{"compound": "Al-site Cl at the symmetric tilt grain boundary with (101) boundary plane and [010] tilt axis in θ-CuAl2", "system": "replacing aluminum 1.9 Å from the grain-boundary plane, one solute atom for every 0.92 nm²", "method": "r2SCAN", "remark": "not checked against measurements; a lower structure of the clean boundary exists; the solute relaxes over 1 Å off that site", "segregation energy from a substitutional site in bulk CuAl2 (negative if bound) [eV]": -0.39}